## SnCrLi₄O₆ in C2
r2SCAN+U results
μ_Cr: 1.69 μB

## Nb5Ir7 in Pmm2
r2SCAN results
optical dielectric constant (real part, 633 nm): 0.16
dielectric loss factor ε″ at 633 nm wavelength: 29

## RbGe2Br5 in Cmcm
r2SCAN+rVV10 shifted to the HSE06 gap results
computed absorption threshold measured from the band-gap energy: 0.05 eV
photon energy hν at the 10 per micron onset of direct absorption: 2.29 eV
direct optical absorption coefficient α at λ = 589 nm: 0.00 per μm
ideal solar cell efficiency η (thickness L = 0.5 μm, direct absorption): 17.5 %

## paraelectric caesium dihydrogen phosphate
r2SCAN results
m_h* (∥ b): 2.7 mₑ
effective hole mass parallel to a: 12 mₑ

## A15 AuV₃
r2SCAN results
interband contribution to ε_2 at 0.5 eV: 69
interband contribution to ε_2 at 0.75 eV: 60
interband contribution to ε_2 at 1 eV: 45
interband contribution to ε_2 at 1.25 eV: 44
interband contribution to ε_2 at 1.5 eV: 42
interband contribution to ε_2 at 2 eV: 32

## ScLaF₆ in Fm3̄m
r2SCAN results
V_zz(La): 0.00 ×10²¹ V/m²
V_zz(Sc): 0.00 ×10²¹ V/m²
V_zz(F): 4.00 ×10²¹ V/m²
asymmetry parameter of the electric field gradient at F: 0.00

## Rb2Rh(NO3)5·H2O in P-1
r2SCAN results
V/N: 13.3 Å³/atom

## Tl2Ag2ZrSe4 in C2/m
r2SCAN+rVV10 results
CBM effective mass: 0.51 mₑ

## cesium molybdenyl iodate in Pna2₁
r2SCAN results
electron mass parallel to the c-axis: 0.97 mₑ
conduction-band effective mass along b: 17 mₑ
electron mass parallel to the a-axis: 29 mₑ

## Y4GaS3 in I4/mmm
r2SCAN results
interband contribution to ε_2 at 0.5 eV: 22
interband contribution to ε_2 at 0.75 eV: 14
interband contribution to ε_2 at 1 eV: 15
interband contribution to ε_2 at 1.25 eV: 17
interband contribution to ε_2 at 1.5 eV: 14
interband contribution to ε_2 at 2 eV: 11

## IrNiFeTa in Pmmm
r2SCAN results
net magnetization: 0.46 μB/atom

## AlZn₂Pt₄La in R3̄m
r2SCAN results
La 5d partial density of states at the Fermi level per eV per La atom: 0.64
La 4f partial density of states at the Fermi level per eV per La atom: 0.098
Pt 5d partial density of states at the Fermi level per eV per Pt atom: 0.19
Zn 3d partial density of states at the Fermi level per eV per Zn atom: 0.015
Al 3p partial density of states at the Fermi level per eV per Al atom: 0.34